| compound | system | functional | remark | result |
|---|---|---|---|---|
| methylated amorphous SiO2 (a model of SiOCH), with 2.8 Si-CH3 and 1.4 OH per nm² | reaction O-H* + MoCl5 → O-MoCl4* + HCl at a full inhibitor layer of butylphosphonic acid (bound by BuPO3H2 + OH* → PC4H10O3* + H2O; 0.7 per nm²), 1.45 nm² cell | optB88-vdW//r²SCAN+rVV10 | not checked against measurements; one patch of a glass that a learned potential made; the slab may have a lower form | TS energy relative to separated reactants 1.42 eV; barrier height measured from the adsorbed state 2.87 eV; transition-state destabilization by the inhibitor (positive if raised), inhibited minus uninhibited surface at their respective best sites 1.68 eV; E(adsorbed products) − E(separated reactants) 0.39 eV; ΔE, separated reactants → separated products 0.78 eV |
| amorphous SiO2 with one OH group to six Si (modelled as Si36O75H6) | reaction Si-O + HF → Si-F + H-O of one molecule with one Si-O bond, at one 1.62 Å bond picked as typical, with the attacked Si bonded to 4 O, and the leaving O to 2 Si at an angle of 142° to the bond | r²SCAN on r²SCAN+rVV10 geometries | barely checked against measurements; the glass is a bond-switching model; probably about 0.2 eV too low, to judge by coupled cluster on molecules | E_TS (vs. free gas + empty glass) 0.93 eV; reaction barrier measured from the molecule's most stable state beside the bond 1.41 eV |